ordered Mg₀.₅Cd₀.₅Te [P3m1] / PBE / formation energy -0.66 eV/atom
MnAu2 [I4/mmm], (001) surface, 4.3 Å film / LDA / surface energy 2.01 J/m2
HfSn2Se6 [C2/m], neutral Se vacancy (next to 1 Hf and 2 Sn), 27-atom cell / PBE+D3(BJ) / mean outward shift of the defect site's first shell of neighbours 0.269 Å / largest shift of a host atom 0.340 Å
ordered TaAs₀.₅P₀.₅(010) slab [Imm2], 6.8 Å film / PBE / density of states within about 0.2 eV of the Fermi level 0.535 states/eV per atom
ordered Sc₀.₅In₀.₅N(112̄0) slab [P3m1], 5.3 Å film / r²SCAN / surface energy 1.66 J/m2
In₄TeSeS₂ [Pm], freestanding sheet, 1 layer / r²SCAN+D3(BJ) / mean distance to the nearest neighbour 2.583 Å / height between the outermost atoms 5.619 Å / lattice constant a 4.019 Å / lattice constant b 6.916 Å
delta1-MoN(112̄0) slab, 8.6 Å film / PBE / calculated band gap 0.00 eV; vs experimental value: bulk MoN (hexagonal, ordered, P63mc): band gap 0 eV (a metal, no gap)
BP [P63/mmc], sheet, 1 layer / rev-vdW-DF2 / mean distance to the nearest neighbour 1.853 Å / height between the outermost atoms 0.000 Å / lattice constant a 3.209 Å
ordered Sr₀.₅Ca₀.₅F₂ [P4/mmm] / SevenNet-0 (machine-learned potential) / bulk modulus 71 GPa
W₃Ge₂Si₄ [Fmm2] / PBE / formation energy -0.18 eV/atom
HfZrGe₂O₈ [I4̄], silicon dopant on a germanium site (site 2 of 2), 1 in 4 / PBE (remark: doubtful: it includes the strain energy of another functional's geometry) / substitution energy -3.14 eV
Bi₄Sb₂Se₉, freestanding sheet / PBE / ionization energy 5.59 eV
Pt₂Si [I4/mmm], germanium dopant on a silicon site, 1 in 8 / PET-OMat-S (machine-learned potential) / substitution energy 1.00 eV
TiFeO₃ [R3c] / LAK / largest spin moment on one atom 3.718 μB; vs experimental value: TiFeO3 (R-3): ordered moment 4 μB (for Fe, approximate, neutron diffraction)
Zr3AlN [Cmcm], neutral Zr vacancy (15-fold site), 30-atom cell / PBE / density of states within about 0.4 eV of the Fermi level 0.642 states/eV per atom
InGaO₃ [R3̄], neutral vacant gallium site, 40-atom cell / PBE+D3(BJ) / net spin moment of the cell 2.999 μB / largest spin moment on one atom 0.407 μB
SrYCoO4 [I4mm], (100) surface, 3.7 Å film / r²SCAN+rVV10 / ionization energy 3.60 eV
PbSnO₂Cl₂ [Pc] / rev-vdW-DF2 / mean electron effective mass 0.87 m_e
ordered Mg₀.₅Cd₀.₅O [P4/mmm] / r²SCAN / calculated band gap 1.01 eV
TaWN₂ [Pmc2₁] / r²SCAN / density of states within about 0.4 eV of the Fermi level 0.382 states/eV per atom
Sn₃ZnO₄ [Pmm2], freestanding sheet, 2 layers / r²SCAN+D3(BJ) / cleavage energy 0.43 J/m2
GeBiSbS₄ [R3m], neutral bismuth-on-germanium antisite defect, 28-atom cell, from the pure elements / LDA (remark: doubtful: it includes the strain energy of another functional's geometry) / formation energy -0.28 eV
rock-salt TiN [Fm-3m] / PBE / density of states within about 0.4 eV of the Fermi level 0.417 states/eV per atom
CuAl₃(010) slab [C2/m], 5.6 Å film / PBEsol / mean distance to the nearest neighbour 2.578 Å / distance between the film's outermost nuclei 4.259 Å / shortest distance between two atoms 2.515 Å